| compound | case | method | remark | F 1s binding energy (referenced to the Fermi level, calibrated to one measured line) [eV] |
|---|---|---|---|---|
| clean Rh(111) surface | F atom (bonded to W, and to Rh of the surface; one of 3 alike) of intact adsorbed WF6, coverage 1.01 per nm² | r²SCAN ΔSCF on r²SCAN+rVV10 geometries | its lab check passed, but had no case like this | 683.40 |